First-principles data

HSE06 gives Cs3RbLi2P2 (Pm) a Li-site bond length averaged over the 2 nearest neighbours of 2.402 angstrom. r2SCAN gives RbKLiAs (P2_1/m, monoclinic) a Li-site bond length averaged over the 2 nearest neighbours of 2.475 angstrom.